First-principles data

At the GGA-PBEsol level, Ag₇Cu₃ (#99) (remark: without LO-TO splitting) shows a top zone-centre optical mode of 222 cm-1. At the GGA-PBEsol level, the LaAuZn₂(001) surface (#63) (t_film = 13.5 Å) shows an electronic DOS in a window of about ±0.2 eV centered on the Fermi energy of 0.691 states/eV per atom. At the r2SCAN+rVV10 level, Sn₅PbO₈ (#2) shows a hole effective mass (harmonic mean over directions) of 0.846 m₀ and a mixing energy relative to Sn₃O₄ and Pb₃O₄ in the P21/c structure of 108.8 meV/atom. According to HSE12, Sn₂PtS₆ (#12) has a me* of 0.44 m₀.